{"compound": "ZrTi5C3", "space_group": "C2/m", "method": "r²SCAN", "mean Bader charge (Zr) [e]": 1.29, "mean Bader charge (Ti) [e]": 1.19, "mean Bader charge (C) [e]": -2.42}
{"compound": "BaMgPt2Si2 (barium magnesium platinum silicide)", "space_group": "P-3m1", "method": "r²SCAN", "mean Bader charge (Ba) [e]": 1.31, "mean Bader charge (Mg) [e]": 1.64, "mean Bader charge (Pt) [e]": -1.78, "mean Bader charge (Si) [e]": 0.30}
{"compound": "Ta3Nb2B6 (tantalum niobium boride)", "space_group": "Cmmm", "method": "r²SCAN", "mean Bader charge (Ta) [e]": 1.29, "mean Bader charge (Nb) [e]": 1.08, "mean Bader charge (B) [e]": -1.00}
{"compound": "intermetallic V6NiPt", "space_group": "Pm-3", "method": "r²SCAN", "mean Bader charge (V) [e]": 0.63, "mean Bader charge (Ni) [e]": -1.44, "mean Bader charge (Pt) [e]": -2.35}